First-principles data

| crystal | system | method | ⁶⁹Ga quadrupole coupling constant [MHz] | site spin magnetisation (Voronoi-cell integration) [electrons] |
|---|---|---|---|---|
| gallium nitride (GaN) | defect pair of a substitutional fluorine impurity at the nitrogen site and a substitutional manganese impurity at the gallium site, charge +2, spin 2, about Cs symmetry, nucleus: Ga with 4 N at 1.94 to 1.97 Å, 3.3 Å from the atom with the most spin | r2SCAN on HSE06 geometries | 6.45 | 0.011 |